DFT results

compound  case  functional  remark  maximum restoring force on HfF5 [eV/Å]  Δz of HfF5 at F_max [Å]  HfF5 exit angle relative to the normal as it clears the surface [°]  parallel kinetic energy E_∥ of HfF5 on clearing the surface [eV]  internal (rotational + vibrational) kinetic energy of the ejected HfF5 as it comes clear [eV]  slab kinetic energy as HfF5 clears the surface [eV]
rearranged form of amorphous HfO2 with F, then modified (O replaced by 2 F: 3.3 per nm²)  recoil ejection of HfF5 from the surface, 15.99 eV recoil along the outward surface normal applied to HfF5 as a unit, bridging ligands included, 1 Hf-O, 1 Hf-F and 4 F-Hf surface bonds, Hf 2.21 Å beneath the topmost atom, 1.19 nm² supercell, T = 0 K, single MD trajectory  r²SCAN molecular dynamics  may be off, as the trajectory didn't conserve energy well; a learned potential made the glass  5.83  0.61  8  0.10  2.31  1.33